First-principles data

BaHCl (No. 129) by r2SCAN → conduction-band Fröhlich electron–phonon coupling constant 2.50, polaronic binding energy of a conduction electron 118 meV, electron polaron mass 0.91 m_0, hole Fröhlich parameter α_h 5.54, mean energy of the longitudinal polar phonons 46 meV